DFT results

1. Fe8Hf2TaZr [P3m1]: PBEsol+DMFT largest persistent d-electron local moment in the paramagnet 0.927 μ_B, highest instantaneous on-site magnetic moment of the d electrons 2.034 μ_B
2. AsCaCoFO4 [C2/c]: PBEsol+DMFT largest persistent d-electron local moment in the paramagnet 2.887 μ_B, highest instantaneous on-site magnetic moment of the d electrons 2.907 μ_B
3. AlNiO4Sc [Imma], neutral Al vacancy (VAl), 28-atom host supercell: PBEsol+DMFT (remark: not the ground state) largest persistent d-electron local moment in the paramagnet 1.512 μ_B, highest instantaneous on-site magnetic moment of the d electrons 1.679 μ_B
4. Fe2VW [P4/mmm]: PBEsol+DMFT largest persistent d-electron local moment in the paramagnet 0.224 μ_B, highest instantaneous on-site magnetic moment of the d electrons 1.801 μ_B, QP mass enhancement 1.348
5. As2BaNi2O8 [R-3], In atom occupying a Ni lattice site (InNi), substituted fraction x = 1/8: PBEsol+DMFT largest persistent d-electron local moment in the paramagnet 1.888 μ_B, highest instantaneous on-site magnetic moment of the d electrons 1.921 μ_B
6. CoIr [I41/amd], (001) face, film thickness 5.6 Å: PBEsol+DMFT largest persistent d-electron local moment in the paramagnet 0.805 μ_B, highest instantaneous on-site magnetic moment of the d electrons 1.669 μ_B, QP mass enhancement 1.772
7. Co2Fe6N [I4/mmm]: PBEsol+DMFT largest persistent d-electron local moment in the paramagnet 2.136 μ_B, highest instantaneous on-site magnetic moment of the d electrons 2.544 μ_B
8. Fe2Pd8Au [C2/m]: PBEsol+DMFT largest persistent d-electron local moment in the paramagnet 3.057 μ_B, highest instantaneous on-site magnetic moment of the d electrons 3.158 μ_B